First-principles data

formula, symmetry, system, functional, IP [eV]
2H-ScCuO2 (11-20) surface, P63/mmc, 6.5 Å thin film, PBE, 4.5